Calculated properties

Formula & System & Method & Remark & Work function of the bare surface [eV] \\
\hline
clean copper (111) surface & ordered monolayer of the thiol C10H5F17S (R-SH → RS* + ½ H2, R = 1H,1H,2H,2H-perfluorodecyl), 3.64 molecules/nm², 2 per cell & optB88-vdW on rev-vdW-DF2 geometries & not checked against measurements; noisy by about 0.05 eV & 5.06 \\
bare Ru(0001) & ordered monolayer of the phosphonic acid C12H27O3P (R-PO(OH)2 → RPO3* + H2, R = dodecyl), 3.17 molecules per nm², 1 per cell & optB88-vdW on rev-vdW-DF2 geometries & not checked against measurements; noisy by about 0.05 eV & 5.32 \\
clean gold (111) surface & ordered monolayer of the thiol C2H6S (R-SH → RS* + ½ H2, R = ethyl), 3.92 molecules/nm², 2 per cell & optB88-vdW on rev-vdW-DF2 geometries & not checked against measurements; noisy by about 0.05 eV; without the herringbone reconstruction & 5.50 \\
bare Mo(110) & ordered monolayer of the alkyne C8H6 (R-C≡CH → RCC* + ½ H2, R = phenyl), 4.77 molecules per nm², 2 per cell & optB88-vdW on rev-vdW-DF2 geometries & not checked against measurements; noisy by about 0.05 eV & 4.84 \\
bare Ta(110) & ordered monolayer of the thiol C10H5F17S (R-SH → RS* + ½ H2, R = 1H,1H,2H,2H-perfluorodecyl), 2.61 molecules per nm², 1 per cell & optB88-vdW on rev-vdW-DF2 geometries & not checked against measurements; noisy by about 0.05 eV & 4.99 \\
clean iridium (111) surface & ordered monolayer of the thiol C8H18S (R-SH → RS* + ½ H2, R = octyl), 4.49 molecules/nm², 2 per cell & r2SCAN+rVV10 on rev-vdW-DF2 geometries & not checked against measurements & 5.64 \\
bare Co(0001) & ordered monolayer of the carboxylic acid C3H6O2 (R-COOH → RCOO* + ½ H2, R = ethyl), 3.81 molecules per nm², 1 per cell & optB88-vdW on rev-vdW-DF2 geometries & not checked against measurements; noisy by about 0.05 eV & 5.23 \\
unfunctionalized TiN(100) & ordered monolayer of the thiol C11H24S (R-SH → RS* + ½ H2, R = undecyl), 4.48 molecules/nm², 2 per cell & optB88-vdW on rev-vdW-DF2 geometries & not checked against measurements; noisy by about 0.05 eV & 3.18 \\